PBEsol run on Ge3Si (space group R3m) finished: E_f = 0.01 eV atom⁻¹
PBEsol run on KRhSe2 (space group P-3m1) finished: E_f = -0.74 eV atom⁻¹